DFT results

Calculations on Sr₂Pd₄ZnGe₃ in P4̄m2 with vdW-DF3-opt1 yield a density of electronic states g(E) within roughly 0.4 eV on either side of the Fermi level of 0.521 states/eV per atom.

With r²SCAN, we obtain for β-HgS in F-43m a Voigt–Reuss–Hill shear modulus of 14.66 GPa, a Hill Young's modulus EH of 40.57 GPa, an elastic constant C11 of 68.36 GPa, an elastic constant C12 of 53.19 GPa, an elastic constant C44 of 22.74 GPa and a ν_VRH of 0.384. Experimentally, HgS (F-43m) has a C11 of 81.3 GPa (cubic), a C12 of 62.2 GPa (β, 300 K) and a C44 of 26.4 GPa (cubic).

With rMGGAC, we obtain for AgHgAl₂O₄ in P6̄m2 a density of electronic states g(E) within roughly 0.4 eV on either side of the Fermi level of 0.289 states/eV per atom.

Calculations on Ga₂RuIr in Fm3̄m with optB86b-vdW yield a density of electronic states g(E) within roughly 0.4 eV on either side of the Fermi level of 0.401 states/eV per atom.